Crystal  Symmetry  Functional  net magnetization [μB/atom]
CaRuSiO5  C2/c, #15  DFT (r2SCAN)  0.00